Calculated properties

H<sub>2</sub>* → 2 H* on the (110) facet of Al<sub>3</sub>Ta, Al-terminated and precovered with 15.8 Ta per nm² (simulation cell of 1.4 nm² in the surface plane) was studied in RPBE//rev-vdW-DF2 (remark: not checked against measurements; an adsorbed state may be short-lived; it may split as it lands), where its reaction energy (each species adsorbed separately) equals -1.88 eV.